Calculated properties

## Zr (P6$_3$/mmc, No. 194), fully relaxed (0001)[2-1-10] shear deformation
r²SCAN results
stored elastic energy under 1.4% shear deformation: 0.5 meV per atom
stored elastic energy under 3.5% shear deformation: 3.0 meV per atom
stored elastic energy under 7% shear deformation: 11.6 meV per atom
stored elastic energy under 10.5% shear deformation: 24.8 meV per atom
stored elastic energy under 14% shear deformation: 41.4 meV per atom
stored elastic energy under 15.8% shear deformation: 50.6 meV per atom

## AuSn (P6$_3$/mmc, No. 194), NiAs prototype, [0001] tensile loading, all other stresses zero
r²SCAN results
strain energy at 1% tensile strain: 0.7 meV per atom
strain energy at 2.5% tensile strain: 4.4 meV per atom
strain energy at 5% tensile strain: 15.2 meV per atom
strain energy at 6.2% tensile strain: 21.9 meV per atom
strain energy at 6.6% tensile strain: 24.1 meV per atom
strain energy at 7.5% tensile strain: 28.7 meV per atom

## GaAs (F-43m, No. 216), ordered alloy formed by replacing 1 out of every 8 As atoms with Se, F-43m Ga$_8$As$_7$Se cell, zero net charge, [111] tensile loading, transverse and shear stresses relaxed
r²SCAN results
strain energy at 1% tensile strain: 0.6 meV per atom
strain energy at 2.5% tensile strain: 3.9 meV per atom
strain energy at 5% tensile strain: 15.9 meV per atom
strain energy at 7.5% tensile strain: 35.7 meV per atom
strain energy at 10% tensile strain: 62.8 meV per atom
strain energy at 12.5% tensile strain: 95.4 meV per atom

## Ga$_2$O$_3$ (R-3c, No. 167), α-Al2O3 structure type, tensile axis ∥ [2-1-10], other σ$_{ij}$ = 0
r²SCAN results
strain energy at 1% tensile strain: 0.9 meV per atom
strain energy at 2.5% tensile strain: 5.5 meV per atom
strain energy at 5% tensile strain: 21.5 meV per atom
strain energy at 7.5% tensile strain: 46.5 meV per atom
strain energy at 10% tensile strain: 78.7 meV per atom

## VSi$_2$ (P6$_2$22, No. 180), C40-type, sheared along [-12-10] on the (0001) plane, remaining stresses relaxed to zero
r²SCAN results
stored elastic energy under 1.4% shear deformation: 1.1 meV per atom
stored elastic energy under 3.5% shear deformation: 7.0 meV per atom
stored elastic energy under 7% shear deformation: 27.7 meV per atom
stored elastic energy under 10.5% shear deformation: 61.9 meV per atom
stored elastic energy under 14% shear deformation: 108.6 meV per atom
stored elastic energy under 17.5% shear deformation: 166.0 meV per atom

## TaN (P-62m, No. 189), ε phase, tension parallel to [10-10] under uniaxial-stress conditions
r²SCAN results
strain energy at 15% tensile strain: 278.5 meV per atom
strain energy at 17.5% tensile strain: 358.7 meV per atom
strain energy at 20% tensile strain: 441.7 meV per atom
strain energy at 22.5% tensile strain: 523.8 meV per atom
strain energy at 25% tensile strain: 596.8 meV per atom

## Al3Sc (Pm-3m), L12 structure, in shear on (110) along [1-10], other stresses relaxed
r²SCAN results
stored elastic energy under 1.4% shear deformation: 0.9 meV per atom
stored elastic energy under 3.5% shear deformation: 5.4 meV per atom
stored elastic energy under 7% shear deformation: 21.0 meV per atom
stored elastic energy under 10.5% shear deformation: 45.6 meV per atom
stored elastic energy under 14% shear deformation: 77.5 meV per atom
stored elastic energy under 17.5% shear deformation: 114.4 meV per atom